With r2SCAN + a Boltzmann size-effect model, we obtain for CaNi2Si (P6_3/mmc) (monocrystalline with (11-20) top facet, current flow along [1-100], zero surface specularity) (remark: not checked against measurements; its bulk resistivity comes from a calculation that missed its lab check) a thin-film resistivity at 295 K and 5 nm thickness of 15.2 uOhm cm, a thin-film resistivity at 295 K and 10 nm thickness of 12.0 uOhm cm and a thin-film resistivity at 295 K and 20 nm thickness of 10.2 uOhm cm. Calculations on CH4 adsorbed on Ru(0001) precovered with 13.8 CH per nm² (1.02 nm² cell) with rev-vdW-DF2 yield a net atoms-in-molecules (AIM) charge of the adsorbate of -0.01 e, a change in surface work function after adsorption of 0.02 eV and a highest harmonic wavenumber of the adsorbate of 3058 cm⁻¹. With LAK, we obtain for Hf4CuP (P4/mcc) (DFT-r2SCAN optimised crystal structure) an average carrier speed at the Fermi level of 3.47 ×10⁵ m/s. Calculations on the reaction C2H5* + H* → C2H6(g) (recombinative desorption) at two bonded surface atoms (Al-C2H5 and N-H) on otherwise clean AlN(10-10) surface (surface cell area 1.23 nm²) with r2SCAN+rVV10 (remark: not checked against measurements) yield a reaction energy to the separated products of 1.61 eV, a reaction energy ΔE before by-product desorption, products adsorbed of 1.11 eV and a desorption energy of the gaseous product of 0.50 eV. With CCSD(T)//ωB97X-D3(BJ), we obtain for gaseous RuF(CO)2 (name: dicarbonylfluororuthenium) (remark: not checked against measurements; a ground state's spin is unsure) an IE_ad of 9.22 eV. With r2SCAN ΔSCF on r2SCAN+rVV10 geometries, we obtain for a Hf atom (in Cl3Hf; bonded to 3 Cl, and to 2 F and O of the surface) of reacted HfCl4 (split into Cl3Hf (on F, O and Zn) and Cl (on Zn)) on fluorinated wurtzite ZnO(10-10), with 11.9 F per nm² (θ = 0.75 nm⁻²) (remark: not checked against measurements; the surface is metastable, as it has a lower form; other products may be lower; less sure, as electrons probably drifted into a level that the hole pulls down; less sure for a transition metal in a compound) a Hf 4f7/2 CLS relative to Hf coordinated to 4 Cl in an isolated HfCl4 molecule of -0.12 eV and a Hf 4f7/2 final-state shift (screening part only) vs. Hf bonded to 4 Cl in HfCl4(g) of -1.01 eV. With BEEF-vdW on rev-vdW-DF2 geometries, we obtain for an ordered monolayer of the alcohol C12H26O (R-OH → RO* + H*, R = dodecyl, H* on a surface anion) on clean (111) facet of Cu2O (molecules packed at 4.84 per nm², 3 to a cell) (remark: not checked against measurements; a non-stoichiometric surface may be more stable; not every molecule is bonded to the surface; protons moved, so the layer isn't quite the equation's product; includes a rearrangement of the surface) a grafting energy per molecule from the vapour onto the ungrafted surface (favourable when negative) of -1.52 eV. With transition-state theory on HSE06-D3(BJ)//r2SCAN+rVV10, we obtain for the reaction O-H* + HfCp(NMe2)3 → O-Hf(C5H5)(NMe2)2* + HNMe2 (HfCp(NMe2)3 = (cyclopentadienyl)tris(dimethylamido)hafnium) at a full inhibitor layer of methanesulfonic acid (bound by MeSO3H + OH* → CH3SO3* + H2O; 3.4 per nm²), less one molecule per cell, on amorphous SiO2 with 4.1 OH/nm² (1.45 nm² surface unit cell, gas-phase pressure of 10 Pa) (remark: not checked against measurements; a spectator ligand has slipped on or left its metal; an unconfirmed saddle; one patch of a glass that a learned potential made; the slab has a lower form; with estimated vibrations) a log10 of the back-reaction rate constant in s⁻¹ at 250 °C of 11.1. With scalar-relativistic r2SCAN, we obtain for an isolated neutral H–Ti atom pair (lowest-energy state found, μ > 0 for Ti(δ+) polarity) a dipole at 1.2 Å internuclear separation of 1.39 D, a dipole at 1.3 Å internuclear separation of 1.55 D and a dipole at 1.4 Å internuclear separation of 1.74 D. With HSE06 ΔSCF on r2SCAN geometries, we obtain for the Al_Si–V_O center in sinoite (disilicon dinitride oxide) (charge +1, atom: N with 2 Si at 1.70 to 1.71 Å and 1 Al at 1.75 Å, 1.7 Å from the defect) (remark: such values missed their lab check) a N 1s core-level shift (CLS) referenced to the ideal bulk crystal of 0.15 eV. Calculations on the second intermediate in the aqueous cleavage of the Si-P bond of SiH2(OH)-PH2 (a cluster model of phosphorus-doped silicon) by F⁻ (3 further explicit waters, etchant at 1 mol/L, associative path; at this point: with the bond broken and a new group on the center) with B3LYP-D4/C-PCM yield a r(Si–P_leaving) of 4.033 Å, an interatomic distance between Si and F in the new bond of 1.638 Å and a ∠(new ligand–central atom–leaving group) of 90 °. With r2SCAN+rVV10, we obtain for a surface O atom (bonded to 2 Zr; 0.2 Å below the surface's top heavy atom; one of 8 alike) of clean monoclinic ZrO2(001) slab (remark: the surface is metastable, as it has a lower form) a distance from O to its nearest bonded Zr neighbour of 1.99 Å and a distance from O to its farthest bonded Zr neighbor of 2.10 Å. With RPBE, we obtain for the (21-31) twin boundary in WC-type TaN (remark: not checked against measurements) a GBE (grain boundary energy) of 2.483 J/m². With B2GP-PLYP-D3(BJ)//ωB97X-D3(BJ), we obtain for the gas-phase ion-pair formation e⁻ + TiCl3(NSi2H6) → TiCl3⁻ + NSi2H6⁺ (rearranged) + e⁻ (remark: not checked against measurements) a thermodynamic threshold energy at 0 K of 7.81 eV. With ωB97M-V//ωB97X-D3(BJ), we obtain for gaseous GaH2(PH3)⁻ (anion of: dihydrido(phosphine)gallium) a spin multiplicity of the lowest electronic state of 1. Calculations on the reaction Si-CH3 + H2 → Si-H + CH4 of one molecule with one Si-CH3 bond in Si27C18O45H54 model of organosilicate glass (SiCOH) with a methyl-to-silicon ratio of 2:3 (for a single bond of 1.84 Å chosen as representative, the attacked Si having 3 O and 1 C nearest neighbours and the leaving C having 3 H and 1 Si at 110°, 110° and 111° to the bond, before the molecule is introduced) with r2SCAN+rVV10 (remark: the glass is a bond-switching model) yield a Bader effective charge of the Si being attacked of 3.15 e and a Bader charge on the leaving C atom of -0.76 e.